{"compound": "Sb4S3Te3", "space_group": "C2/m", "system": "(010) surface, 4.1 Å film", "method": "revPBE", "electron affinity [eV]": 3.13}
{"compound": "ZrWS2Te2", "space_group": "#187", "system": "selenium incorporated on the tellurium sublattice, 1 in 8", "method": "rev-vdW-DF2", "density of states within about 0.4 eV of the Fermi level [states/eV per atom]": 0.481}